Computed values

According to PBEsol, Ag substituting for Sn (3-fold site) in Sn3O4 in P21/c (1 in 12) (remark: doubtful: it includes the strain energy of another functional's geometry) has an energy of substitution of 3.64 eV.
At the r2SCAN+SOC level, the Ca2PtAu(110) surface in No. 123 (12.4-Å-thick slab) shows a workfunction of 2.93 eV.
According to r²SCAN, the Zr_Nb defect in Ti3Nb2Ru5 in No. 2 (on 1 of 6 sublattice sites) has a N(E) within ~0.4 eV of EF of 0.582 states/eV per atom.
At the PET-OMat-S (machine-learned potential) level, MnRhTe in No. 216 shows a bulk modulus K of 106 GPa.
At the r²SCAN level, the ScIrBi(110) surface in No. 216 (11.3-Å-thick slab) shows an avg. NN distance rNN of 2.685 Å, a vertical distance between the film's topmost and bottommost nuclei of 9.423 Å and a separation of the closest pair of atoms of 2.549 Å.
According to r2SCAN+SOC, the Y_La defect (9-fold site) in La4NiGa3 in No. 25 (on 1 of 16 sublattice sites) has a N(E) within ~0.4 eV of EF of 0.891 states/eV per atom.
According to r²SCAN, the neutral V_Pd defect in LaPdGa5 in No. 123 (28-atom simulation cell) has a mean radial shift ⟨Δr⟩ of the defect's first neighbours (negative if inward) of -0.159 Å and a displacement d_max of the most displaced host atom of 0.160 Å.
At the r²SCAN level, Sc2WRh9 in No. 123 shows a lattice parameter along the a axis of 3.869 Å and a lattice constant c of 11.67 Å.
According to PBEsol, Sr2CuAgZn in No. 8 has a bulk modulus K of 37 GPa.
According to r2SCAN+D3(BJ)-ATM, Ti2Ag3 in No. 139 has a N(E) within ~0.4 eV of EF of 0.656 states/eV per atom, a spin polarization ratio near the Fermi energy of 9.79 % and a largest local magnetic moment (spin contribution) of 0.902 μ_B.
According to PET-OMat-S (machine-learned potential), the Pt2AuSn4(0001) surface in No. 166 (9.2-Å-thick slab) has a γ_surf of 0.71 J/m².
At the PBEsol level, the neutral Bi_i defect in Y4BiAs2Se in No. 10 (32-site supercell, all Δμ = 0 relative to the elemental phases) shows an E_f of 3.49 eV.